Simulation summary

In experiments on unstrained WSe2 (P63/mmc), the static permittivity is 16 (in the basal plane). PBE+D3(BJ) gives 2H-WSe$_{2}$ (space group P6$_{3}$/mmc, #194) ((0001) plane strained biaxially by -4.5%, remaining dimensions unchanged) a static dielectric constant of 14.3.
SevenNet-0 (machine-learned potential) predicts that Ba2NbZrO6 (space group P4/mmm) has a bulk modulus of 151 GPa.
GFN1-xTB (tight binding) predicts that Ga$_{2}$Al$_{2}$AsP$_{3}$ (space group Fmm2, #42) ([010] axis strained by +2%, remaining dimensions unchanged) has an energy relative to the unstrained cell of 3.016 meV/atom and a uniaxial stress, positive in tension of 2.196 GPa.
GGA-PBEsol predicts that NbV$_{3}$O$_{8}$ (niobium vanadium oxide) (space group P2/m, #10) has a density of states within about 0.4 eV of the Fermi level of 0.497 states/eV per atom, a spin polarisation near the Fermi level of 82.53 % and a largest spin moment on one atom of 1.060 μB.